Crystal & Symmetry & Functional & Energy above the convex hull [meV/atom] & Crystal binding energy relative to isolated atoms [eV/atom] & Volumetric mass density [g/cm3] & ΔH_f (incl. SOC) [eV/atom] \\
\hline
monoclinic Tl₃BiO₃ & P2₁/m & r2SCAN+rVV10 & 16 & 3.50 & 9.83 & -0.798 \\